{"compound": "Pd_5 cluster on α-cristobalite SiO2(101) (2.4 OSiMe3/nm², 2.4 OH/nm²)", "system": "lowest form found, unreacted with the surface", "method": "rev-vdW-DF2", "remark": "the same calculation in r2SCAN+rVV10 missed its lab check; an atom lies within the surface; rests on an intact structure that is metastable against reacting with the surface", "splitting energy into 3-atom + 2-atom adsorbed clusters [eV]": 1.98}
{"compound": "wurtzite GaN", "space_group": "P63mc", "system": "Re on Ga's site, charge +2, spin 1, about C3v symmetry, nucleus: Ga with 4 N at 1.92 to 2.04 Å, 3.21 Å from the atom with the most spin, mean of 3 alike", "method": "hybrid DFT (HSE06)", "remark": "the isotropic part lacks core polarization", "⁶⁹Ga isotropic hyperfine coupling [MHz]": 43.7, "b(⁶⁹Ga) (axial hf term, A∥ = a + 2b) [MHz]": 3.60}
{"compound": "C", "space_group": "Fd-3m", "system": "interstitial Li, neutral, 1 unpaired electron", "method": "hybrid DFT (HSE06)", "remark": "from a small supercell, whose images affect the defect strongly", "on-site force constant of Li along the softest direction [eV/Å²]": 22.9, "on-site force constant of Li along the intermediate principal axis [eV/Å²]": 23.9, "on-site IFC of Li (stiffest axis) [eV/Å²]": 35.2}
{"compound": "pristine rhodium (111) substrate", "system": "C atom (in CH3; bonded to 3 H, and to 2 Rh of the surface) of the adsorbed product of the step AlMe3 → AlMe2* + Me*, coverage 1.01 per nm²", "method": "r2SCAN on r2SCAN+rVV10 geometries", "remark": "the product may have lower forms", "C Bader charge (ground state) [e]": -0.27, "final-state Bader charge of C, including the core-hole charge [e]": -1.10, "extra electrons in the adsorbate's Bader volumes with the core hole relative to the ground state (overestimate of charge transfer)": 0.75}
{"compound": "hydroxylated wurtzite ZnO(0001) (5.6 bridging OH/nm²)", "system": "adsorbed product of the step O-In(NMe2)2* + H2O → O-In(NMe2)(OH)* + HNMe2 (earlier: In(NMe2)3 monomer binds at O-H and loses NMe2 as HNMe2), coverage 0.92 per nm²", "method": "r2SCAN on r2SCAN+rVV10 geometries", "remark": "the slab has an unscreened polarization field; the product may have lower forms", "vacuum-level shift upon adsorption (vs. the adsorbate-free surface) [eV]": 1.45}
{"compound": "non-crystalline In–Ga–Zn oxide with [In]:[Ga]:[Zn] = 2:1:3", "system": "O atom (bonded to 1 In, 1 Ga and 1 Zn; 3.99 Å from the defect) at an O vacancy holding two H (charge +2; as one H on metal and a hydroxyl; the missing O was bonded to 2 In and 2 Zn; nearest metals In at 2.1 Å, In at 2.2 Å, Zn at 2.6 Å, Zn at 3.1 Å and Zn at 3.2 Å)", "method": "DFT (r2SCAN)", "remark": "not checked against measurements; a learned potential made the glass; without the cell's charged background, about 0.2 eV higher per unit of positive charge; with the core hole its sign may differ", "initial-state oxygen 1s core-electron binding energy minus its mean value in the film without defects [eV]": 0.28, "initial-state contribution to the O 1s binding energy shift, referenced to the same atom with no defect present [eV]": 0.06}
{"compound": "non-crystalline In–Ga–Zn oxide with [In]:[Ga]:[Zn] = 1:3:6", "system": "O atom (bonded to 1 Ga and 2 Zn at 1.85 to 1.97 Å), defect-free, quenched sample 8", "method": "r2SCAN with semicore states", "remark": "such values missed their lab check; a learned potential made the glass", "¹⁷O C_Q [MHz]": 5.34}
{"compound": "TaN", "space_group": "P-6m2", "system": "Na in solid solution, rich limits set by the pure elements or spontaneous vacancies, ignoring other compounds", "method": "optB86b-vdW on r2SCAN geometries", "remark": "not checked against measurements; a structure wasn't relaxed in its final electronic state", "equilibrium activation energy for diffusion by the interstitial mechanism, relative to its most stable site (Ta-rich limit) [eV]": 9.92, "equilibrium activation energy for diffusion by the interstitial mechanism, relative to its most stable site (N-rich limit) [eV]": 12.58}
{"compound": "oxygen vacancy near the HfO2/Ge(001) interface", "system": "3.4 Å into the amorphous HfO2 from interface 1, the upper (001) face of Ge against HfO2, at a site bonded to 3 Hf, Fermi level at the VBM of Ge, against O2 molecules", "method": "hybrid DFT (HSE06)", "remark": "one site in one model; a lower structure may be missing; not checked against measurements", "formation energy (q = +2) [eV]": 1.75}
{"compound": "zinc-blende AlAs", "space_group": "F-43m", "system": "O on As's site, charge +1, C3v symmetry", "method": "DFT (r2SCAN)", "remark": "the structure may be metastable in r2SCAN", "average O–Al bond length (3 bonds of the defect O, 64-site supercell, single k-point) [Å]": 1.936, "total magnetic moment (spin contribution) [μ_B]": 0}
{"compound": "rhombohedral LaAlO3", "system": "complex formed by H at an interstitial site and Si on the Al site, charge 0, C1 symmetry, local vibrational mode: the highest of 3", "method": "RPBE at r2SCAN's lattice", "remark": "may depend on the cell's size and k-points", "harmonic frequency [cm-1]": 1571}
{"compound": "the reaction Al(CH3)3I* + Cu* → Al(CH3)2I* + Cu(CH3)* on Al/Cu-terminated θ-CuAl2(101)", "method": "harmonic transition-state theory on optB88-vdW//rev-vdW-DF2", "remark": "the same calculation in rev-vdW-DF2 missed its lab check on barriers; the saddle is only one stage's, and another may be higher; DFT didn't follow the whole path", "log10 of the forward rate coefficient in s⁻¹ per surface site at 200 °C, for unit coverages of the reactants": 6.1, "log10 of the forward rate coefficient in s⁻¹ per surface site at 300 °C, for unit coverages of the reactants": 7.1, "log10 of the forward rate coefficient in s⁻¹ per surface site at 400 °C, for unit coverages of the reactants": 7.9}
{"compound": "4H-SiC", "system": "complex formed by P on the C site and Cl on the C site, in its lowest form at each charge", "method": "DD-r2SCAN", "remark": "not checked against measurements", "ε(0/−) − E_v [eV]": 3.14, "linear pressure coefficient of ε(0/-1) − E_VBM [meV/GPa]": 7, "∂(E_CBM − ε(0/-1))/∂P [meV/GPa]": -4}
{"compound": "Li atom occupying an Ta site in amorphous Ta40W35Si25", "system": "mean over sites", "method": "RPBE on r2SCAN geometries", "remark": "not checked against measurements; a learned potential made the glass; only 2 sites gave a value", "ΔE_sub, reference: bulk Li, bulk Ta [eV]": 0.87}
{"compound": "aqueous hydrolysis of the silicon–nitrogen bond by H2O in silicon nitride modeled as the SiF3-NHSiH3 cluster", "system": "1 further explicit water, in pure water, associative path", "method": "DLPNO-CCSD(T)/CBS//B3LYP-D4 plus ωB97M-V/SMD solvation", "remark": "this method missed its lab check; the change with temperature is unreliable; ωB97M-V's Si-N barriers are far below those from measured etch rates", "log10 of the pseudo-first-order Eyring rate constant per bond in s⁻¹ at 80 °C in pure water": 1.1, "log10 of the pseudo-first-order Eyring rate constant per bond in s⁻¹ at 160 °C in pure water": 1.7}
{"compound": "parallel-plate capacitor of wurtzite-type Al0.67Sc0.33N(0001) with both Mo(110) plates grounded", "system": "8 cation planes thick, ordered alloy with zigzag chains of the rarer cation, bcc Mo strained to fit the film, single domain, with 1/3 F added for each outermost cation at its top interface, polarized toward the top interface, at the interface that the polarization points toward", "method": "r2SCAN+rVV10", "remark": "not checked against measurements", "number of contacts per unit area between film Al and electrode Mo atoms [per nm²]": 7.2, "d_min(Al_film–Mo_electrode) [Å]": 2.92, "mean interfacial bond length between film Al and electrode Mo [Å]": 3.05}